When CoNb in Pm-3m (using the CoV cell parameters) is calculated with HSE06, the density of electronic states g(E) within roughly 0.2 eV on either side of the Fermi level is 0.263 states/eV per atom, the degree of spin polarisation around EF is 18.25 % and the maximum atom-resolved spin moment is 1.650 μ_B.
When KErO2 in R-3m is calculated with vdW-DF2 (remark: doubtful: the run may have ended in a false, metastable or unconverged electronic or spin state), the density of electronic states g(E) within roughly 0.2 eV on either side of the Fermi level is 1.724 states/eV per atom, the Fermi-surface average of vF is 0.232 10⁵ m/s and the degree of spin polarisation around EF is -100 %.
We ran PBEsol on WCo5 in Cmmm (+2.4% biaxial strain in (001), no Poisson relaxation) and found that its density of electronic states g(E) within roughly 0.2 eV on either side of the Fermi level is 1.242 states/eV per atom, its degree of spin polarisation around EF is -36.60 %, its maximum atom-resolved spin moment is 1.243 μ_B, its strain energy per atom is 19.68 meV per atom and its half-trace of the in-plane stress tensor (compression negative) is 11.62 GPa.
When Ti2Se3 in R-3m (-1% uniaxial strain along [11-20]) is calculated with r2SCAN+rVV10+SOC, the density of electronic states g(E) within roughly 0.2 eV on either side of the Fermi level is 0.860 states/eV per atom.
When Ni3S4 (trinickel tetrasulfide) in R-3m is calculated with rev-vdW-DF2, the density of electronic states g(E) within roughly 0.2 eV on either side of the Fermi level is 0.418 states/eV per atom.
We ran LDA on Ta3B2 in P4/mbm and found that its density of electronic states g(E) within roughly 0.2 eV on either side of the Fermi level is 0.270 states/eV per atom.
When cubic Laves phase TiCr2 (at a pressure of 4 GPa) is calculated with r2SCAN, the density of electronic states g(E) within roughly 0.2 eV on either side of the Fermi level is 0.494 states/eV per atom.
When TiFe4Ir in F-43m (+2.4% strain applied along the [001] axis) is calculated with PBEsol, the density of electronic states g(E) within roughly 0.2 eV on either side of the Fermi level is 1.206 states/eV per atom, the degree of spin polarisation around EF is -14.90 %, the maximum atom-resolved spin moment is 1.722 μ_B, the orbital moment m_orb of the most strongly magnetic element is 0.085 μ_B, the strain energy per atom is 4.480 meV per atom and the uniaxial normal stress (compression negative) is 5.141 GPa.
We ran r2SCAN on ZrNbP2 in P-6m2 (at a pressure of 5 GPa) and found that its density of electronic states g(E) within roughly 0.2 eV on either side of the Fermi level is 0.613 states/eV per atom and its Fermi-surface average of vF is 3.708 10⁵ m/s.
When NaNbF3 in Imma is calculated with r2SCAN (remark: doubtful: a missing or small moment may come from starting with too little spin, or none), the density of electronic states g(E) within roughly 0.2 eV on either side of the Fermi level is 0.505 states/eV per atom.
When AuCu2Ag in P4/mmm is calculated with LDA, the density of electronic states g(E) within roughly 0.2 eV on either side of the Fermi level is 0.255 states/eV per atom, the Fermi-surface average of vF is 8.831 10⁵ m/s, the polycrystalline shear modulus in the Voigt-Reuss-Hill approximation is 44.56 GPa, the VRH-averaged elastic modulus E is 123.2 GPa, the second-order elastic constant C11 is 227.0 GPa and the second-order elastic constant C12 is 136.3 GPa.
We ran LDA on TiSTe in P3m1 ((0001) in-plane biaxial strain of +2.4%) and found that its density of electronic states g(E) within roughly 0.2 eV on either side of the Fermi level is 0.478 states/eV per atom.
When Ge2Hg2STe3 in P4/mmm is calculated with r2SCAN, the density of electronic states g(E) within roughly 0.2 eV on either side of the Fermi level is 0.253 states/eV per atom.
We ran PBEsol on Co3Si in Fm-3m and found that its density of electronic states g(E) within roughly 0.2 eV on either side of the Fermi level is 1.362 states/eV per atom, its Fermi-surface average of vF is 2.009 10⁵ m/s, its degree of spin polarisation around EF is -68.90 % and its maximum atom-resolved spin moment is 1.453 μ_B.
When Fe3Pt2Pd3 in P-4m2 ((001) in-plane biaxial strain of +4.5%) is calculated with PBEsol, the density of electronic states g(E) within roughly 0.2 eV on either side of the Fermi level is 0.936 states/eV per atom, the degree of spin polarisation around EF is -42.86 %, the maximum atom-resolved spin moment is 3.017 μ_B, the strain energy per atom is 33.40 meV per atom and the half-trace of the in-plane stress tensor (compression negative) is 7.418 GPa.
We ran r2SCAN on MnAu2Sn in Fm-3m and found that its density of electronic states g(E) within roughly 0.2 eV on either side of the Fermi level is 0.261 states/eV per atom, its Fermi-surface average of vF is 9.921 10⁵ m/s, its degree of spin polarisation around EF is -34.26 %, its second-order elastic constant C11 is 94.75 GPa, its second-order elastic constant C12 is 103.9 GPa and its second-order elastic constant C44 is 24.09 GPa.